Calculated properties

Crystal & Case & Functional & Remark & Initial-state Ga 1s binding-energy shift (relative to its element's mean in the defect-free film) [eV] & Initial-state Ga 1s binding-energy shift (relative to the same atom without the defect) [eV] \\
\hline
amorphous Ga2O3 (a-Ga2O3) & Ga atom (bonded to 5 O; 3.61 Å from the defect) at interstitial H (charge -1; as H on metal; nearest metals Ga at 1.7 Å, Ga at 1.8 Å, Ga at 2.6 Å, Ga at 3.2 Å and Ga at 3.4 Å) & r²SCAN & not checked against measurements; a learned potential made the glass; usually not the lowest form at this charge; without the cell's charged background, about 0.2 eV higher per unit of positive charge; with the core hole its sign may differ & -0.71 & -0.24 \\
melt-quenched amorphous InGaZnO4 (quench rate 3 K/ps) & Ga atom (bonded to 4 O; 2.61 Å from the defect) at interstitial H (charge -1; as H on metal; nearest metals In at 1.8 Å, Ga at 2.1 Å, Ga at 2.6 Å, Ga at 2.8 Å and Ga at 2.8 Å) & r²SCAN & not checked against measurements; a learned potential made the glass; usually not the lowest form at this charge; includes a lasting rearrangement of the glass; without the cell's charged background, about 0.2 eV higher per unit of positive charge; with the core hole its sign may differ & -0.05 & -0.18 \\
amorphous In-Ga-Zn oxide (In:Ga:Zn = 1:3:2) & Ga atom (bonded to 4 O; 3.83 Å from the defect) at interstitial H (charge -1; as H on metal; nearest metals Ga at 1.6 Å, Ga at 2.5 Å, Zn at 2.8 Å, Zn at 2.9 Å and Zn at 3.4 Å) & r²SCAN & not checked against measurements; a learned potential made the glass; usually not the lowest form at this charge; includes a lasting rearrangement of the glass; without the cell's charged background, about 0.2 eV higher per unit of positive charge; with the core hole its sign may differ & 0.03 & -0.03 \\
a-Ga-Zn-O (cation ratio Ga:Zn = 2:1) & Ga atom (bonded to 4 O; 3.31 Å from the defect) at an O vacancy holding one H (charge -1; as H on metal; the missing O was bonded to 3 Ga; nearest metals Ga at 1.9 Å, Ga at 1.9 Å, Ga at 2.3 Å, Zn at 3.2 Å and Ga at 3.3 Å) & r²SCAN & not checked against measurements; a learned potential made the glass; metals trap two of the electrons, and in HSE06 such forms are almost never as stable as charge +1; without the cell's charged background, about 0.2 eV higher per unit of positive charge; with the core hole its sign may differ & -0.10 & 0.15 \\